Calculations on trigonal indium gallium telluride InGa3Te4 [#156] (uniaxial [1-100] strain of +1%) with PBE+D3(BJ) yield a mean atomic volume of 31 Å^3/atom. With PBEsol, we obtain for hexagonal Mn-Hg-Pb compound Mn4HgPb [#187] (biaxially strained by +1.2% in the (10-10) plane) a density of states within about 0.2 eV of the Fermi energy of 0.899 states/eV per atom, a spin polarization near E_F of 15.45 %, a largest atomic spin magnetic moment of 3.457 μ_B and a mean in-plane normal stress in the tension-positive convention of 1.762 GPa. Calculations on Sn3Ge3P8 [R3] with PBE yield an elastic stiffness constant C33 of 105.5 GPa and an elastic stiffness constant C44 of 17.71 GPa. With PBE, we obtain for monoclinic TiSiN2O [#9] a unit-cell edge length a of 9.606 angstrom, a lattice parameter b of 5.846 angstrom, a c of 5.127 angstrom, a ρ of 2.767 g/cm3, a ⟨d_NN⟩ of 1.719 angstrom and a lattice angle β of the conventional cell of 90.07 degrees. With LDA, we obtain for monoclinic hafnium niobium sulfide Hf3NbS8 [#10] (uniaxial [010] strain of +1.5%) (remark: doubtful) a density of states within about 0.4 eV of the Fermi energy of 0.263 states/eV per atom. Calculations on cubic hafnium cobalt germanide Hf4Co7Ge6 [#229] (P = 2.5 GPa) with PBEsol yield a unit-cell edge length a of 7.707 angstrom, a ρ of 11.33 g/cm3, a ⟨d_NN⟩ of 2.470 angstrom, a shortest Co–neighbor distance in the first coordination shell of 2.387 angstrom, a longest Co–X distance (X = first-shell neighbor) of 2.444 angstrom and a relative volume change of -1.244 %. Calculations on trigonal SnSi2Ge3 [#156] (uniaxial [0001] strain of -0.5%) with B3LYP yield a calculated electronic band gap of 1.0 eV. With PBE+D3(BJ), we obtain for orthorhombic SiS2 (P = 2 GPa) a minimum optical phonon frequency ω_min at the Γ point (imaginary modes negative) of 114.5 1/cm, an ε_∞ (isotropic average) of 4.886 and a long-wavelength refractive index n_∞ averaged over polarisation directions of 2.211. Calculations on tetragonal Cs2AuPBr6 [#123] with optB86b-vdW yield a calculated electronic band gap of 0.0 eV. With PET-OMat-S (machine-learned potential), we obtain for monoclinic PtIr3GeSi3 [#6] (remark: without LO-TO splitting) an ω_max(Γ) of 417 1/cm. Calculations on 9R-BaGeO3 [R-3m] with PBE yield a hole effective mass (harmonic mean over directions) of 1.685 m_0 and a total energy with respect to the P63/mmc structure of -3.55 meV atom⁻¹. Calculations on rhombohedral Al8P3As5 [#160] (biaxially strained by +2% in the (0001) plane) with PBEsol yield a unit-cell edge length a of 4.040 angstrom, a c of 76.80 angstrom, a ρ of 3.136 g/cm3, a ⟨d_NN⟩ of 2.425 angstrom, a shortest As–neighbor distance in the first coordination shell of 2.460 angstrom and a longest As–X distance (X = first-shell neighbor) of 2.470 angstrom. With PBE+rVV10L, we obtain for cubic zirconium ruthenium carbide ZrRu3C [#221] (P = 6 GPa) (remark: without LO-TO splitting) an ω_max(Γ) of 555 1/cm. With HSE06, we obtain for a nanosheet of indium sulfide InS (uniaxial strain ε_yy = -0.8%, y in-plane and ⊥ shortest lattice vector) a calculated smallest direct gap of 2.720 eV. Calculations on Pb2ZrTiO6 [I4/m] with r2SCAN+rVV10 yield an E_f of -2.7 eV atom⁻¹. Calculations on trigonal aluminum tantalum carbide AlTa5C6 [#164] with PET-OMat-S (machine-learned potential) yield a minimum optical phonon frequency ω_min at the Γ point (imaginary modes negative) of 60.04 1/cm.